Calculated properties

Crystal & Space group & System & Functional & Result \\
\hline
Fe6AlGaSi4 & I4/mmm & +3% uniaxial strain along [001], other dimensions held & r2SCAN meta-GGA & density of states within about 0.4 eV of the Fermi energy 0.587 states/eV per atom; energy relative to the unstrained structure 11.49 meV atom⁻¹; uniaxial stress (+ tensile, − compressive) 11.16 GPa \\
Pt$_4$Si$_3$Ge$_5$ & #215 & - & rMS-RPBEl & density of states within about 0.4 eV of the Fermi energy 0.351 states/eV per atom \\
Ta3W2Rh & P4/mmm & - & r2SCAN meta-GGA & density of states within about 0.4 eV of the Fermi energy 0.621 states/eV per atom; maximum phonon frequency at Γ (simulation cell) 206.6 cm⁻¹ \\
CaAu$_2$In & #139 & - & GAM & density of states within about 0.4 eV of the Fermi energy 0.392 states/eV per atom; maximum phonon frequency at Γ (simulation cell) 197.3 cm⁻¹ \\
La$_5$ScRh$_2$Zn$_4$ & #107 & - & SG4 & density of states within about 0.4 eV of the Fermi energy 0.881 states/eV per atom \\
rhombohedral Ir$_3$Te$_8$ & - & - & DFT-LDA & density of states within about 0.4 eV of the Fermi energy 0.343 states/eV per atom \\
Co$_4$GaAl$_3$ & #47 & - & AM05 & density of states within about 0.4 eV of the Fermi energy 0.535 states/eV per atom \\
BaCaNb$_2$B$_8$ & #71 & - & HSEsol & density of states within about 0.4 eV of the Fermi energy 0.228 states/eV per atom \\